Computed values

symmetric Σ9 (221)[1-10] tilt boundary with Co-for-Ni substitution in NiAl (CsCl prototype), 1.35 solute atoms per nm² | RPBE (remark: not checked against measurements; a lower structure may exist; the solute's site lies off the boundary plane) | most-stable-site segregation energy, bulk NiAl same-site reference, negative when bound: 0.06 eV